Computed values

Q: What does r2SCAN give for As on B's site next to interstitial H in cubic BAs (space group F-43m) (in its lowest form at each charge) (remark: not checked against measurements)?
A: The minimum eigenvalue of the elastic dipole tensor P(q = -1), electron chemical potential at the VBM (positive for a defect that expands the host) is 17.1 eV, the elastic dipole P_mid (intermediate eigenvalue, positive for outward expansion of the crystal), charge -1, E_F = VBM is 18.6 eV and the largest elastic dipole eigenvalue at charge -1, Fermi energy at the valence-band maximum (positive if the lattice expands) is 18.6 eV.

Q: What does r2SCAN+rVV10 give for a B atom (bonded to 4 H and B, and to 2 W of the surface) of intact adsorbed B2H6 on adsorbate-free W (110) facet (coverage 0.88 per nm²) (remark: partly dissociated, with a bond stretched by over 18%; at best metastable, as a reacted form is lower)?
A: The smallest bond length d(B–H) is 1.38 Å, the maximum B–H bond length is 1.43 Å, the boron–boron bond length is 1.80 Å, the d(B–W_surf) is 2.32 Å and the vertical distance above the highest heavy atom of the adsorbate-free surface is 1.9 Å.